First-principles data

When Al4InAs3Sb2 (space group Cm) is calculated with PBE+D3(BJ), the calculated band gap is 1.02 eV. We ran PBE0@PBE on MgPb3I8 (space group P2/m) and found that its calculated band gap is 3.76 eV. We ran r²SCAN on a (100) slab of γ-triphosphorus pentanitride (thickness t = 5.2 Å) and found that its calculated band gap is 2.20 eV. In the lab, P3N5 (amorphous) shows an optical gap of 5.1 eV (film, approximate value). When GeSiO4 (space group P-421m) is calculated with GGA-PBEsol, the calculated band gap is 2.39 eV.